First-principles data

ordered CsPbCl₁.₅IBr₀.₅ (#47) | HSE06 hybrid DFT | calculated VBM–CBM gap 1.93 eV